Compound, Symmetry, Method, Remark, Bulk modulus B [GPa], experimental value
orthorhombic SrSbO₂Cl, Cmcm, DFT (LDA), -, 63, -
tetragonal Zr₁₂PdIn₃, P4/mmm, DFT (PBEsol), -, 108, -
tetragonal CaCo₄As₂, P4₂/mnm, MACE-MPA-0 (machine-learned potential), -, 138, -
orthorhombic SrCO₃, Ama2, DFT (PBEsol), -, 45, "SrCO3 (strontianite (aragonite type), Pnma): bulk modulus 59 GPa (single crystal, 298 K, adiabatic, from single-crystal stiffnesses, Brillouin spectroscopy)"
triclinic Zn₂Cd₄S₅Se, P1, Stillinger-Weber (force field), -, 65, -
AgSbTe, C2/m, DFT (PBEsol), -, 40, -
cubic ordered Al₀.₇₅In₀.₂₅N, Pm3̄m, DFT (PBEsol), -, 235, -
RuO2, P42/mnm, hybrid DFT (HSE06), -, 302, bulk modulus 270 GPa
monoclinic BaSrY₂O₅, Cm, MACE-MPA-0 (machine-learned potential), -, 97, -
orthorhombic PdPt₂Ni₅, Cmmm, MACE-MPA-0 (machine-learned potential), -, 205, -
MnCoPtAl, F-43m, SevenNet-0 (machine-learned potential), -, 182, -
cubic Ba₆ZrO₈, Fm3̄m, SevenNet-l3i5 (machine-learned potential), -, 71, -
W2Cu5Pt7Ni2, I-42m, EAM (force field), doubtful: it relaxed to a cell whose proportions differ from the given one's by over 8%, 197, -
BaCuBiSe3, P21/m, MACE-MPA-0+D3(BJ) (machine-learned potential), -, 43, -
monoclinic Ti₃V₂C₅, C2/m, GFN1-xTB (tight binding), -, 254, -
tetragonal Ta₂RuNiSn₂, I4̄2d, MACE-MPA-0 (machine-learned potential), -, 184, -